Calculated properties

At the HISS level, the uranium ruthenium boride URuB4 (Cmmm) shows a theoretical band gap of 0.00 eV.
At the HSE level, Ge substituting for Al in Mg3Zn8Al (R3m) (1 in 4) (remark: doubtful: it includes the strain energy of another functional's geometry) shows a substitution energy of 0.21 eV.
At the SevenNet-l3i5 (machine-learned potential) level, the neutral Bi_{Nb} defect in bismuth niobium oxide Bi3NbO7 (C2221) (44-atom supercell, elemental reference states) shows a formation energy of 6.35 eV.
According to TM, BaSrIr4CuSb3 (I212121) (remark: doubtful: it includes the strain energy of another functional's geometry) has a formation energy of -0.37 eV/atom.
At the HSE03 level, the neutral Te_{i} defect in potassium copper telluride KCuTe (P63/mmc) (periodic cell with 24 atoms) shows a theoretical gap between filled and empty levels of 0.705 eV.
At the HSE level, the lanthanum iridium rhodium germanide La2Ir4RhGe3 (P-4m2) shows a density of states within about 0.4 eV of the Fermi level of 0.406 states/eV per atom.
According to HISS, the Nb_{Ta} defect (next to 5 Ta and 3 W) in Ta4W3 intermetallic (R-3m) (substituted fraction x = 1/16) has a density of states within about 0.4 eV of the Fermi level of 0.672 states/eV per atom.
According to HSEsol, the indium gallium selenide In3Ga5Se8 (P3m1) has a theoretical widest gap near the Fermi level of 1.236 eV and a theoretical gap between filled and empty levels of 1.236 eV.
At the HSE level, the (100) surface plane of barium palladium phosphide BaPd2P4 (I4/mmm) (d_slab = 3.4 Å) shows a theoretical band gap of 0.00 eV.
According to GGA-PBEsol, YNi2SiP (100) (I4mm) (d_slab = 7.7 Å) has a surface energy of 1.94 J/m2.
At the r²SCAN+SOC level, Sb substituting for Ge (site 1 of 3) in La2Pt3HfGe4 (C222) (1 in 12) (remark: doubtful: it includes the strain energy of another functional's geometry) shows a substitution energy of 0.59 eV.
At the HSE level, the (010) surface plane of calcium phosphide CaP4 (P21/c) (d_slab = 12.9 Å) shows a mean distance to the nearest neighbour of 2.280 Å, a distance between the film's outermost nuclei of 11.15 Å and a shortest distance between two atoms of 2.006 Å.